DFT results

compound; symmetry; system; functional; remark; result
Nb5VN6; P-62m; -; PET-OMat-S (machine-learned potential); -; compression modulus 322 GPa
Pd3Mg2Sb; P-3m1; +1.2% biaxial strain parallel to (0001); vdW-DF; -; calculated band gap 0.0 eV
LaGaOSeS; P21/m; -; r2SCAN meta-GGA; -; calculated band gap 2.1 eV
NiYSi; P4/nmm; -; r2SCAN meta-GGA; -; lowest ω_opt(Γ) (< 0 if imaginary) 107.3 cm^-1
carbon bisulfide; Cmce; P = 1.5 GPa; DFT-LDA; -; calculated band gap 1.6 eV
BaAs2; P21/m; using the CaAs2 cell parameters; MACE-MPA-0 (machine-learned potential); -; lowest ω_opt(Γ) (< 0 if imaginary) 90.47 cm^-1
SnInAg; P2/m; -; DFT (PBEsol); -; bulk resistivity at room temperature 16 uOhm cm
GaCuAg4As; P4/mmm; -; HISS+SOC; doubtful: it relaxed to a cell whose proportions differ from the given one's by over 8%; DOS within ~0.2 eV of EF 0.225 states/eV per atom
Pt3RuSr8; Pm-3m; -; TM; -; V/N 33 Å3/atom
GaAuHf; P-6m2; -; HSE06 hybrid DFT; doubtful: it relaxed to a cell whose proportions differ from the given one's by over 8%; calculated band gap 0.0 eV
Al3Ni2Pt; P4/mmm; -; HSE06 hybrid DFT; -; V/N 13 Å3/atom
Sc3IrPt2; C2/m; -; DFT (PBEsol); -; V/N 17 Å3/atom
Ca4GeP; P4/mmm; -; r²SCAN+rVV10; -; DOS within ~0.4 eV of EF 0.358 states/eV per atom
cobalt monotelluride; P63/mmc; using the CrTe cell parameters; HSE06 hybrid DFT; doubtful; lowest ω_opt(Γ) (< 0 if imaginary) 45.28 cm^-1
InLa2Te; P4/mmm; -; PET-OMat-S (machine-learned potential); -; lowest ω_opt(Γ) (< 0 if imaginary) 43.18 cm^-1
AlGaB2As4; Pm; -; HSE06 hybrid DFT; -; ΔHf -0.1 eV per atom
AlGaCaSe2S2; P21; -; r²SCAN+rVV10; -; "hole effective mass mh* harmonically averaged over directions 1.253 m_e; energy of mixing ΔE_mix (reference states: CaGaAlS4 and CaGaAlSe4, both in space group Cmcm) 5.924 meV per atom"
Cd2B; P-3m1; on the lattice of Mg2B; DFT (PBEsol); -; DOS within ~0.2 eV of EF 0.317 states/eV per atom
SrBa2As2; P-3m1; -0.75% biaxial strain parallel to (0001); M06; -; calculated band gap 1.7 eV
Tl2CuAgSe4; I-42m; -; TASK; -; calculated band gap 0.0 eV
NbAg3S2TeSe; Cm; +1% biaxial strain parallel to (001); DFT (PBEsol); -; V/N 28 Å3/atom
CuPdZr; I4mm; -; r2SCAN meta-GGA; -; "DOS within ~0.2 eV of EF 0.438 states/eV per atom; mean Fermi speed 4.674 10⁵ m/s; ħω_p (directional average) 4.246 eV; ωp (basal plane) 4.471 eV; c-axis unscreened plasma energy 3.756 eV; mean ρ0 × λ over crystal directions 14.44 10⁻¹⁶ Ω m²"
Ga2CuAgO4; P-6m2; -; PBEsol+U; -; V/N 11 Å3/atom
WCd3N4; I-42m; -; HSE06+BSE; -; "Eb (lowest direct exciton) 0.281 eV; lowest optically allowed excitonic transition energy 2.524 eV"
Ga6ZrMg; P4/mmm; -; DFT-LDA; -; DOS within ~0.2 eV of EF 0.363 states/eV per atom
Rb3PSe4; I-43m; -; BEEF-vdW; without LO-TO splitting; maximum zone-center phonon frequency (no LO-TO splitting) 381 cm^-1
GaHf4GeC2; P-6m2; -; HSE06 hybrid DFT; doubtful: it includes the strain energy of another functional's geometry; ΔHf -0.9 eV per atom
HfTi2VN4; P3m1; -; HISS; -; DOS within ~0.2 eV of EF 0.318 states/eV per atom
Zn3PdRh2; P4/mmm; -0.5% biaxial strain parallel to (100); PET-OMat-S (machine-learned potential); without LO-TO splitting; maximum zone-center phonon frequency (no LO-TO splitting) 216 cm^-1
CuSnBi; P63mc; at 2 GPa; r2SCAN meta-GGA; -; "lattice constant a 4.293 Å; length of lattice vector c 8.980 Å; theoretical density 9.068 g/cm3; mean nearest-neighbor separation 2.691 Å; d_min(Cu–first shell) 2.635 Å; longest Cu bond length in the first coordination shell 3.181 Å"
BiZr4As3Se4; Cm; -; r2SCAN meta-GGA; -; "As–neighbour distance averaged over the 6 closest atoms 2.809 Å; Bi–neighbour distance averaged over the 6 closest atoms 2.935 Å"
Sr2BaSiO5; Fmmm; -; r²SCAN+D3(BJ); -; maximum phonon frequency at Γ (simulation cell) 930.8 cm^-1